## Ba₃Sn₂Te₆ [R-3c], (01-12)-oriented surface
r²SCAN results
VBM depth below vacuum: 4.61 eV

## Zn5In4Ga4S17 [I-4], (100) surface
r2SCAN+rVV10 results
VBM depth below vacuum: 6.57 eV

## Tl₂TiF₆ [R-3m], (01-12)-oriented surface
r²SCAN results
VBM depth below vacuum: 7.73 eV

## copper(II) chromate (CuCrO₄) [C2/c], (11-2)-oriented surface
r2SCAN+U+rVV10 results
VBM depth below vacuum: 7.87 eV

## GeSeS [P21/c], (001) surface
r2SCAN+rVV10 results
VBM depth below vacuum: 6.24 eV

## SrNi₄O₈ [R-3m], (0001)-oriented surface
r2SCAN+U results
VBM depth below vacuum: 2.63 eV

## K₂Ni₂Si₂O₇ [P-31m], (10-10)-oriented surface
r2SCAN+U results
VBM depth below vacuum: 4.02 eV

## cubic lanthanum oxide [Ia-3], (111)-oriented surface
r²SCAN results
VBM depth below vacuum: 4.91 eV

## boron nitride (BN) [P-62c], (0001)-oriented surface
r2SCAN+rVV10 results
VBM depth below vacuum: 6.08 eV

## Sc2Al2C3 [R-3m], (0001) surface
r²SCAN results
VBM depth below vacuum: 3.61 eV

## La₃AgO₆ [P2/m], (110)-oriented surface
r²SCAN results
VBM depth below vacuum: 5.61 eV

## Sr₂TiGeO₆ [P4/mmm], (101)-oriented surface
r²SCAN results
VBM depth below vacuum: 5.50 eV

## Ga₆Te₅Se [P-1], (10-1)-oriented surface
r2SCAN+rVV10 results
VBM depth below vacuum: 5.27 eV

## barium oxide (BaO) [P6₃/mmc], (10-10)-oriented surface
r²SCAN results
VBM depth below vacuum: 2.42 eV
measured: BaO (Fm-3m): ionisation energy = 5 eV (photoemission threshold)

## α-YSF [P4/nmm], (001) surface
r²SCAN results
VBM depth below vacuum: 6.93 eV

## CaBi₂O₄ [C2/m], (100)-oriented surface
r2SCAN+U results
VBM depth below vacuum: 4.76 eV